DFT results

Within r2SCAN+SOC, In₈SnPb (C2/m, #12) (remark: doubtful: it includes the strain energy of another functional's geometry) is found to have a ΔE_mix vs. C2/m In₄Sn and C2/m In₄Pb of 2.323 meV per atom.